protolytic elimination of HBr from SiBr4 + CH3C(O)OH to form SiBr3OC(CH3)(O) in the gas phase by ωB97X-D3(BJ) -> Si-O distance (new bond, first product) 1.65 angstrom, Si-O Mayer BO (bond formed, product 1) 1.20, Hirshfeld charge of Si in the first product 0.34 e, newly formed H–Br bond distance in product 2 1.42 angstrom, second-product Mayer bond order for the newly created H–Br bond 0.99
first transition state in the aqueous cleavage of the Si-O bond of Si(CH2OH)(OH)2-OSiH3 (a cluster model of a low-k film or a silane's monolayer) by H3PO4, 3 further explicit waters, etchant at 1 mol/L, associative path; at this point: Si-O forms by B3LYP-D4/C-PCM -> r(Si–O_leaving) 1.697 angstrom, modulus of the imaginary frequency ω_i 76 1/cm, length of the forming Si–O bond 2.099 angstrom, bond angle between the attacking and departing groups 179 degrees
second intermediate in the aqueous cleavage of the Si-O bond of Si(CH3)(OH)2-OSiH3 (a cluster model of a low-k organosilicate) by water, 2 further explicit waters, in pure water, associative path; at this point: adduct by B3LYP-D4/C-PCM -> r(Si–O_leaving) 1.720 angstrom
IM2 in H3PO4-assisted H2O cleavage of the Si–O bond of the SiO2 model cluster SiF3–OSi(OH)F2 in water, 3 further explicit waters, etchant at 1 mol/L, associative path; at this point: adduct by B3LYP-D4/C-PCM -> r(Si–O_leaving) 1.667 angstrom
first intermediate in the aqueous cleavage of the Si-O bond of Si-OH at a bridgehead of the cage Si(OSiH2O)3SiH (a cluster model of SiO2) by H3PO4, 3 further explicit waters, etchant at 1 mol/L, associative path; at this point: adduct by B3LYP-D4/C-PCM -> r(Si–O_leaving) 1.670 angstrom
first transition state in the aqueous cleavage of the Si-O bond of Si(OH)3-OC2H5 (a cluster model of deposited SiO2) by water (helped by H3PO4), 3 further explicit waters, etchant at 1 mol/L, associative path; at this point: Si-O forms and H transfer by B3LYP-D4/C-PCM -> r(Si–O_leaving) 1.763 angstrom, modulus of the imaginary frequency ω_i 480 1/cm, length of the forming Si–O bond 2.025 angstrom, bond angle between the attacking and departing groups 178 degrees
the second transition state in the aqueous cleavage of the Si-O bond of Si(CH3)(OH)2-OSiH3 (a cluster model of a low-k organosilicate) by water (helped by F⁻), 3 further explicit waters, etchant at 1 mol/L, associative path; at this point: Si-O breaks and H transfer by B3LYP-D4/C-PCM -> r(Si–O_leaving) 2.052 angstrom
intermediate in the aqueous cleavage of the Si-O bond of SiH3-OH by water (helped by H3PO4), 3 further explicit waters, etchant at 1 mol/L, associative path; at this point: adduct by B3LYP-D4/C-PCM -> r(Si–O_leaving) 1.957 angstrom
second transition state in the aqueous cleavage of the Si-O bond of Si(OH)3-OH by water (helped by NH4⁺), 3 further explicit waters, etchant at 1 mol/L, associative path; at this point: Si-O breaks and H transfer by B3LYP-D4/C-PCM -> r(Si–O_leaving) 1.895 angstrom, modulus of the imaginary frequency ω_i 512 1/cm
intermediate in the aqueous cleavage of the Si-O bond of Si(CH3)2-O in the ring Si(CH3)2O(SiH2O)3 (a cluster model of a low-k organosilicate) by acid hydrolysis with H3O⁺, 3 further explicit waters, etchant at 1 mol/L, associative path; at this point: adduct by B3LYP-D4/C-PCM (remark: a structure keeps a stray imaginary mode) -> r(Si–O_leaving) 2.087 angstrom
sixth transition state in the aqueous cleavage of the Si-O bond of SiF3-OSiH3 (a cluster model of SiO2) by NH2OH (by its O), 3 further explicit waters, etchant at 1 mol/L, associative path; at this point: Si-O breaks by B3LYP-D4/C-PCM -> r(Si–O_leaving) 3.160 angstrom, modulus of the imaginary frequency ω_i 52 1/cm
second intermediate in the aqueous cleavage of the Si-O bond of Si(OH)3-OH by acid hydrolysis with H3O⁺, 6 further explicit waters, etchant at 1 mol/L, associative path; at this point: adduct by B3LYP-D4/C-PCM -> r(Si–O_leaving) 1.955 angstrom
intermediate in the aqueous cleavage of the Si-O bond of Si(OH)3-OPO(OH)2 (a cluster model of phosphosilicate glass) by HF2⁻ with NH4⁺, 3 further explicit waters, etchant at 1 mol/L, its parts already together, associative path; at this point: adduct by B3LYP-D4/C-PCM -> r(Si–O_leaving) 1.770 angstrom, interatomic distance between Si and F in the new bond 1.715 angstrom, angle between the newly bound group and the leaving group at the reaction center 178 degrees
reactant complex of the gas-phase ligand exchange Cu(acac)2 + SiH(CH3)3 → CuH(acac) + Si(CH3)3(OC(CH3)(CHC(CH3)(O))), doublet; acac: acetylacetonate by ωB97X-D3(BJ) -> r(Si–O) for the bond made in the reaction 3.68 angstrom, Mayer bond order of the Si–O bond formed in the reaction 0.00
intermediate state in Si-O bond cleavage by OH⁻(aq) in SiO2 represented by the cluster Si(OSiH3)F2-OSiH3, 2 further explicit waters, etchant at 1 mol/L, associative path; at this point: adduct by B3LYP-D4/C-PCM -> r(Si–O_leaving) 1.681 angstrom
the intermediate in the aqueous cleavage of the Si-O bond of Si(OH)2-O in the ring Si(OH)2O(SiH2O)3 (a cluster model of SiO2) by water (helped by NH3), 3 further explicit waters, etchant at 1 mol/L, associative path; at this point: adduct by B3LYP-D4/C-PCM -> r(Si–O_leaving) 1.765 angstrom
first transition state in the aqueous cleavage of the Si-O bond of Si(OH)3-OB(OH)2 (a cluster model of borosilicate glass) by two HF, 3 further explicit waters, etchant at 1 mol/L, its parts already together, associative path; at this point: Si-F forms and 3 H transfers by B3LYP-D4/C-PCM -> r(Si–O_leaving) 1.666 angstrom, modulus of the imaginary frequency ω_i 182 1/cm, length of the forming Si–F bond 2.243 angstrom, bond angle between the attacking and departing groups 179 degrees
initial intermediate of aqueous acid hydrolysis with H3O⁺ of the Si-O bond in Si(OH)F2-OSiH3, a cluster model for SiO2, 6 further explicit waters, etchant at 1 mol/L, associative path; at this point: adduct by B3LYP-D4/C-PCM -> r(Si–O_leaving) 1.660 angstrom
fifth transition state in the aqueous cleavage of the Si-O bond of SiF3-OZr(OH)3 (a cluster model of a silicate of Zr) by water, 3 further explicit waters, in pure water, associative path; at this point: Si-O breaks by B3LYP-D4/C-PCM -> r(Si–O_leaving) 2.760 angstrom, modulus of the imaginary frequency ω_i 49 1/cm
third transition state in the aqueous cleavage of the Si-O bond of SiF3-OAl(OH)2(H2O) (a cluster model of a silicate of Al) by acid hydrolysis with H3O⁺, 3 further explicit waters, etchant at 1 mol/L, associative path; at this point: Si-O breaks and H transfer by B3LYP-D4/C-PCM -> r(Si–O_leaving) 2.912 angstrom, modulus of the imaginary frequency ω_i 115 1/cm
first intermediate in the aqueous cleavage of the Si-O bond of Si(CH3)2F-OSiH3 (a cluster model of a low-k organosilicate) by water, 3 further explicit waters, in pure water, associative path; at this point: adduct by B3LYP-D4/C-PCM -> r(Si–O_leaving) 1.792 angstrom
the second transition state in the aqueous cleavage of the Si-O bond of Si(OSiH3)3-OSiH3 (a cluster model of SiO2) by water (helped by NH3), 3 further explicit waters, etchant at 1 mol/L, associative path; at this point: Si-O breaks by B3LYP-D4/C-PCM -> r(Si–O_leaving) 2.382 angstrom, modulus of the imaginary frequency ω_i 150 1/cm
the second transition state in the aqueous cleavage of the Si-O bond of Si(OSiH3)(OH)2-OSiH3 (a cluster model of SiO2) by water, 2 further explicit waters, in pure water, associative path; at this point: H transfer by B3LYP-D4/C-PCM -> r(Si–O_leaving) 1.754 angstrom, modulus of the imaginary frequency ω_i 476 1/cm
first TS of the aqueous Si(OH)2F-OSi(OH)3 + HF reaction (Si-O bond breaking, cluster model of SiO2), no further explicit waters, etchant at 1 mol/L, associative path; at this point: Si-F forms and H transfer by B3LYP-D4/C-PCM -> r(Si–O_leaving) 1.595 angstrom, modulus of the imaginary frequency ω_i 288 1/cm, length of the forming Si–F bond 2.324 angstrom, bond angle between the attacking and departing groups 87 degrees
intermediate in the aqueous cleavage of the Si-O bond of Si(OH)3-OTi(OH)3 (a cluster model of a silicate of Ti) by water (helped by H3PO4), 3 further explicit waters, etchant at 1 mol/L, associative path; at this point: adduct by B3LYP-D4/C-PCM -> r(Si–O_leaving) 1.789 angstrom
first intermediate on the reaction path for Si–O cleavage by HF2⁻(aq) in SiO2 modeled as the Si(OH)2F-OSiH3 cluster, 2 further explicit waters, etchant at 1 mol/L, associative path; at this point: adduct by B3LYP-D4/C-PCM -> r(Si–O_leaving) 1.666 angstrom
third intermediate in the aqueous cleavage of the Si-O bond of Si(OH)2F-OSi(OH)3 (a cluster model of SiO2) by acid hydrolysis with H3O⁺, 4 further explicit waters, etchant at 1 mol/L, associative path; at this point: adduct by B3LYP-D4/C-PCM -> r(Si–O_leaving) 1.936 angstrom
initial intermediate of aqueous acid hydrolysis with H3O⁺ of the Si-O bond in Si(OH)2F-OSi(OH)3, a cluster model for SiO2, 6 further explicit waters, etchant at 1 mol/L, associative path; at this point: adduct by B3LYP-D4/C-PCM -> r(Si–O_leaving) 1.708 angstrom
intermediate in the aqueous cleavage of the Si-O bond of Si(OH)3-OB(OH)2 (a cluster model of borosilicate glass) by H2F3⁻, 3 further explicit waters, etchant at 1 mol/L, associative path; at this point: adduct by B3LYP-D4/C-PCM -> r(Si–O_leaving) 1.731 angstrom, interatomic distance between Si and F in the new bond 1.748 angstrom, angle between the newly bound group and the leaving group at the reaction center 178 degrees